Computed values

* orthorhombic BiGa₂OF₇ (Imm2, no. 44): HSE06 formation energy -2.49 eV per atom
* orthorhombic LaZn₂Ga₂ (Imm2, no. 44): r2SCAN formation energy -0.56 eV per atom
* orthorhombic KPt₄As (Cmcm, no. 63): r2SCAN formation energy -0.24 eV per atom
* BiBO3 (Cc): r2SCAN+rVV10 formation energy -2.03 eV per atom
* triclinic HgAu₂S₄ (P1̄, no. 2): r2SCAN+rVV10 formation energy -0.02 eV per atom
* triclinic Li₇Co₂F₁₁ (P1̄, no. 2): r2SCAN+rVV10 formation energy -2.87 eV per atom
* LiNiNbO4 (C2/m): r2SCAN+U formation energy -2.36 eV per atom
* tetragonal Li₈GdAg (P4mm, no. 99): r2SCAN formation energy -0.04 eV per atom
* tetragonal ScMgAu₄ (P4/mmm, no. 123): r2SCAN formation energy -0.65 eV per atom
* tetragonal TmMg₄Ir₅ (P4/m, no. 83): r2SCAN formation energy -0.47 eV per atom
* monoclinic K₂Pd₃S₆ (C2/m, no. 12): r2SCAN+rVV10 formation energy -0.66 eV per atom
* trigonal YCo₄Cu (P3̄m1, no. 164): r2SCAN formation energy -0.04 eV per atom
* tetragonal Na₃MnSnP₃ (P4̄m2, no. 115): r2SCAN formation energy -0.46 eV per atom
* monoclinic Gd₃CrS₆ (C2/m, no. 12): PBE formation energy -1.71 eV per atom
* monoclinic K₂CN₂ (C2/m, no. 12): r2SCAN formation energy -0.60 eV per atom
* tetragonal DyCuF₆ (I4/m, no. 87): r2SCAN formation energy -3.02 eV per atom
* tetragonal Ta₄Pt₅Si₄ (I4/m, no. 87): PBE formation energy -0.63 eV per atom
* tetragonal K₂MgCl₄ (I4/mmm, no. 139): r2SCAN formation energy -2.22 eV per atom
* orthorhombic HgH₂ (Cmc2₁, no. 36): r2SCAN+D4 formation energy 0.31 eV per atom
* RbLuCdF6 (P-3): r2SCAN formation energy -3.35 eV per atom
* tetragonal CaIr₂As₂ (I4/mmm, no. 139), spin-restricted: r2SCAN formation energy -0.63 eV per atom
* CsAg2VTe4 (Pma2): PBE formation energy -0.41 eV per atom
* tetragonal La₃Ni₂B₂N₃ (I4/mmm, no. 139): PBE formation energy -1.01 eV per atom
* monoclinic Sr₂ScSbO₆ (P2₁/c, no. 14): r2SCAN formation energy -2.96 eV per atom